Simulation summary

With RPBE at r2SCAN's lattice, we obtain for the complex formed by a Ge atom occupying a Zr lattice site and interstitial O in baddeleyite (O2Zr) (defect charge +1, C1 point symmetry) a bond length O-O (at the defect) of 1.361 Å. Calculations on the complex formed by a La atom occupying an Al lattice site and interstitial O in sapphire (Al2O3) (defect charge 0, C1 point symmetry) with RPBE at r2SCAN's lattice yield a bond length O-O (at the defect) of 1.442 Å. Calculations on interstitial O next to interstitial O in hexagonal La2O3 (P-3m1) (charge -2, at a 6-fold site of O, C1 symmetry) with RPBE at r2SCAN's lattice yield a bond length O-O (the shortest at the defect, 70-site cell, one k-point) of 1.471 Å and a mean distance from O to 3 La neighbours (for the defect's O nearest to La, 70-site cell, one k-point) of 2.586 Å.